## isolated B atom on free-standing pristine single-layer 1H-MoS2, permeation TS
r2SCAN+rVV10 results
remark: the top may be in a higher spin state; the top is a crossing of two spin states, not a saddle
host-sheet strain energy E_strain: 1.45 eV
total magnetization: 1 Bohr magnetons

## one Re adatom on free-standing monolayer 1H-MoS2 with three vacant S columns around one ring, at the top of the penetration barrier
r2SCAN+rVV10 results
energy required to deform the sheet: 5.43 eV